First-principles data

formula, symmetry, system, functional, remark, result
C-type (bixbyite) In₂O₃(111) without adsorbates, -, "F atom (in F5Mo; bonded to Mo; one of 2 alike) of reacted MoF6 (split into F5MoO (with O from the slab, on In) and F (on In)), surface concentration Γ = 0.56 nm⁻²", HSE06 ΔSCF on r²SCAN+rVV10 geometries, "not checked against measurements; other products may be lower; less sure, as electrons probably drifted into a level that the hole pulls down", core-level F 1s binding-energy shift (relative to F bonded to Mo in gaseous MoF6) -1.98 eV
H-terminated Si(110) (one H per top-layer Si atom), -, "F atom (in F2HN, which has no bond to the surface; bonded to N; one of 2 alike) of reacted NF3 (split into F2HN (with H from the slab, with no bond to the surface) and F (on Si)), surface concentration Γ = 0.80 nm⁻²", PBEsol ΔSCF on r²SCAN+rVV10 geometries, "not checked against measurements; other products may be lower; less sure, as electrons probably drifted into a level that the hole pulls down", core-level F 1s binding-energy shift (relative to F bonded to N in gaseous NF3) -2.55 eV
Ru(0001) surface with a monolayer of hydrogen adsorbed at fcc hollow sites, -, "F atom (bonded to Si; one of 2 alike) of intact adsorbed SiF2, surface concentration Γ = 0.99 nm⁻²", RPBE ΔSCF on r²SCAN+rVV10 geometries, not checked against measurements; a bond of the surface opens, "core-level F 1s binding-energy shift (relative to F bonded to Si in gaseous SiF2, after adding the adsorbate-free surface's work function) -2.73 eV"
adsorbate-free Cu(111), -, "F atom (bonded to Ta; F-Ta 1.84 Å) of intact adsorbed TaF5, surface concentration Γ = 1.14 nm⁻²", PBEsol ΔSCF on r²SCAN+rVV10 geometries, "not checked against measurements; a charge-transfer final state, so the main line may lie higher", "core-level F 1s binding-energy shift (relative to F bonded to Ta in gaseous TaF5, a mean over 5 such atoms, after adding the adsorbate-free surface's work function) -2.56 eV"
bare Co(0001), -, "F atom (in F5W; bonded to W, and to Co of the surface; F-W 1.95 Å, F-surface Co 2.14 Å; one of 2 alike) of the adsorbed product of the step WF6 → WF5* + F*, coverage 1.19 per nm²", r²SCAN ΔSCF on r²SCAN+rVV10 geometries, not checked against measurements; the product may have lower forms, "core-level F 1s binding-energy shift (relative to F bonded to W in gaseous WF6, after adding the adsorbate-free surface's work function) -4.05 eV; initial-state part of the F 1s shift (relative to F bonded to W in gaseous WF6, after adding the adsorbate-free surface's work function) -1.17 eV; final-state (screening) part of the F 1s shift (relative to F bonded to W in gaseous WF6, after adding the adsorbate-free surface's work function) -2.88 eV"
4H-SiC, #186, "F–Ti complex (FC–TiSi), 4H polytype, charge +3, on the C site with 4 Si at 1.88 to 1.90 Å and the Si site with 4 C at 1.88 to 1.89 Å, atom: F with 3 Si at 1.92 to 2.36 Å and 1 Ti at 2.02 Å, part of the defect", r²SCAN ΔSCF, "such values missed their lab check, which had only other elements", core-level F 1s binding-energy shift (relative to F on C's site at charge +1) 1.41 eV; initial-state part of the F 1s shift (relative to F on C's site at charge +1) 1.75 eV; final-state (screening) part of the F 1s shift (relative to F on C's site at charge +1) -0.34 eV
surface-fluorinated (1̄11)-oriented monoclinic HfO₂ (fluorine areal density 18.3 nm⁻²), -, "F atom (bonded to Mo; F-Mo 1.82 Å; one of 4 alike) of intact adsorbed MoF6, surface concentration Γ = 0.76 nm⁻²", HSE06 ΔSCF on r²SCAN+rVV10 geometries, "not checked against measurements; the surface is metastable, as it has a lower form; a bond of the surface opens; less sure, as electrons probably drifted into a level that the hole pulls down", core-level F 1s binding-energy shift (relative to F bonded to Mo in gaseous MoF6) 0.00 eV
rutile GeO2, P42/mnm, "F on O's site next to Ga on Ge's site, charge 0, atom: F with 2 Ge at 1.98 to 2.03 Å, 1 Ga at 2.07 Å and 1 O at 2.46 Å, part of the defect", HSE06 ΔSCF on r²SCAN geometries, "such values missed their lab check, which had only other elements", core-level F 1s binding-energy shift (relative to F on O's site at charge +1) -0.54 eV
zircon-type ZrSiO₄, -, "F–vacancy complex (FO–VO), charge +1, atom: F with 1 Si at 1.78 Å and 2 Zr at 2.28 to 2.48 Å, part of the defect", r²SCAN ΔSCF, "such values missed their lab check, which had only other elements", core-level F 1s binding-energy shift (relative to F on O's site at charge +1) -1.11 eV; initial-state part of the F 1s shift (relative to F on O's site at charge +1) -0.70 eV; final-state (screening) part of the F 1s shift (relative to F on O's site at charge +1) -0.41 eV
bare wurtzite ZnO(101̄0) surface, -, "F atom (bonded to 2 Zn of the surface) of the adsorbed product of the step WF6 → WF5* + F*, surface concentration Γ = 0.75 nm⁻²", r²SCAN ΔSCF on r²SCAN+rVV10 geometries, not checked against measurements; the product may have lower forms, core-level F 1s binding-energy shift (relative to F bonded to W in gaseous WF6) -4.42 eV; initial-state part of the F 1s shift (relative to F bonded to W in gaseous WF6) -3.07 eV; final-state (screening) part of the F 1s shift (relative to F bonded to W in gaseous WF6) -1.35 eV
bare Pt(111), -, "F atom (bonded to Pt of the surface; F-surface Pt 1.95 Å) of reacted ClF3 (split into ClF (on Pt) and 2 × F (on Pt)), coverage 0.94 per nm²", RPBE ΔSCF on r²SCAN+rVV10 geometries, not checked against measurements; other products may be lower, "core-level F 1s binding-energy shift (relative to F bonded to Cl in gaseous ClF3, a mean over 3 such atoms, after adding the adsorbate-free surface's work function) -6.01 eV"
adsorbate-free W(110), -, "F atom (in F4W; bonded to W) of the adsorbed product of the step WF5* → WF4* + F* (earlier: WF6 dissociates at its bond to F), surface concentration Γ = 0.88 nm⁻²", r²SCAN ΔSCF on r²SCAN+rVV10 geometries, not checked against measurements; the product may have lower forms, "core-level F 1s binding-energy shift (relative to F bonded to W in gaseous WF6, after adding the adsorbate-free surface's work function) -3.88 eV; initial-state part of the F 1s shift (relative to F bonded to W in gaseous WF6, after adding the adsorbate-free surface's work function) -1.00 eV; final-state (screening) part of the F 1s shift (relative to F bonded to W in gaseous WF6, after adding the adsorbate-free surface's work function) -2.88 eV"
bare h-La₂O₃(0001), -, "F atom (bonded to 3 La of the surface) of reacted ClF3 (split into ClF (on La) and 2 × F (on La)), surface concentration Γ = 0.83 nm⁻²", PBEsol ΔSCF on r²SCAN+rVV10 geometries, "not checked against measurements; other products may be lower; a little less sure, as it converged slowly", "core-level F 1s binding-energy shift (relative to F bonded to Cl in gaseous ClF3, a mean over 3 such atoms) -5.01 eV"
"TiN(111), with a full layer of O in the places of the next N, and H on one O in three", -, "F atom (bonded to Ti of the surface) of reacted ClF3 (split into Cl (on Ti), 2 × F (on Ti) and HF (with H from the slab, with no bond to the surface)), coverage 1.08 per nm²", r²SCAN ΔSCF on r²SCAN+rVV10 geometries, not checked against measurements; an idealized termination; other products may be lower, "core-level F 1s binding-energy shift (relative to F bonded to Cl in gaseous ClF3, a mean over 3 such atoms, after adding the adsorbate-free surface's work function) -5.84 eV; initial-state part of the F 1s shift (relative to F bonded to Cl in gaseous ClF3, a mean over 3 such atoms, after adding the adsorbate-free surface's work function) -3.38 eV; final-state (screening) part of the F 1s shift (relative to F bonded to Cl in gaseous ClF3, a mean over 3 such atoms, after adding the adsorbate-free surface's work function) -2.46 eV"
bare β-Ga2O3(010), -, "F atom (in F5W; bonded to W, and to Ga of the surface; F-W 2.28 Å, F-surface Ga 1.84 Å) of reacted WF6 (split into F5W (on Ga and O) and F (on Ga)), coverage 0.73 per nm²", r²SCAN ΔSCF on r²SCAN+rVV10 geometries, "not checked against measurements; the surface is metastable, as it has a lower form; other products may be lower", core-level F 1s binding-energy shift (relative to F bonded to W in gaseous WF6) -2.52 eV; initial-state part of the F 1s shift (relative to F bonded to W in gaseous WF6) -1.34 eV; final-state (screening) part of the F 1s shift (relative to F bonded to W in gaseous WF6) -1.18 eV
"Ir(111), with a quarter layer of O in fcc hollows (2×2)", -, "F atom (bonded to Ir of the surface) of reacted hexafluorobutadiene (split into F (on Ir) and C4F5 (on Ir and O)), coverage 0.98 per nm²", r²SCAN ΔSCF on r²SCAN+rVV10 geometries, not checked against measurements; other products may be lower, "core-level F 1s binding-energy shift (relative to F bonded to C in gaseous C4F6, F-C 1.31 Å, after adding the adsorbate-free surface's work function) -7.02 eV; initial-state part of the F 1s shift (relative to F bonded to C in gaseous C4F6, F-C 1.31 Å, after adding the adsorbate-free surface's work function) -2.99 eV; final-state (screening) part of the F 1s shift (relative to F bonded to C in gaseous C4F6, F-C 1.31 Å, after adding the adsorbate-free surface's work function) -4.03 eV"